Computed values

Task: estimate the r²SCAN + T-matrix and Boltzmann transport result for Ir replacing C in 4H-SiC (polytype 4H, cubic (k) C site, charge state +1, N_def = 1E20 cm^-3, temperature 300 K, RTA solution, carrier scattering of phonons omitted) (remark: this method missed its lab check on dopants that give free carriers; the defect's scattering is probably a little low).
Answer: phonon frequency (below which 50% of the heat is carried) 5.8 THz and phonon mean free path (below which 50% of the heat is carried) 130 nm

Q: What does r²SCAN + T-matrix and Boltzmann transport give for C replacing As in zinc-blende AlAs (F-43m) (q = -1, defect density 1×10²⁰ cm⁻³, RTA at 300 K, without phonon-carrier scattering) (remark: this method missed its lab check on dopants that give free carriers; the defect's scattering is probably a little low)?
A: The phonon frequency (below which 50% of the heat is carried) is 1.8 THz and the phonon mean free path (below which 50% of the heat is carried) is 400 nm.